Computed values

| crystal | symmetry | theory | D(E<sub>F</sub>) [per eV per atom] |
|---|---|---|---|
| Ca4Cu3Al | Pmm2 | r²SCAN | 0.62 |
| Ba5Mg4In4 | I4/m | r²SCAN | 0.75 |
| V<sub>4</sub>GaC<sub>2</sub>As | P-6m2, hexagonal | r²SCAN | 0.52 |
| Sc<sub>2</sub>MgCo<sub>2</sub> | Immm, orthorhombic | r²SCAN | 0.48 |
| Fe<sub>2</sub>CoRh<sub>8</sub> | C2/m, monoclinic | r²SCAN | 0.99 |
| Ca2Au3Al4Si2 | Cmmm | r²SCAN | 0.34 |
| La<sub>4</sub>Mg<sub>7</sub>Si<sub>6</sub> | C2/m, monoclinic | r²SCAN | 0.35 |
| Ag2Au9Ge | P4/mmm | r²SCAN | 0.34 |
| RbCuBr3 | I4/mmm | r2SCAN+U+rVV10 | 0.082 |
| LaMnFeSi<sub>2</sub> | I-4m2, tetragonal | r²SCAN | 0.20 |
| Ca<sub>6</sub>Pd<sub>2</sub>Ga | Immm, orthorhombic | r²SCAN | 0.58 |
| Sc2Nb4Al3C3 | C2/c | r²SCAN | 0.53 |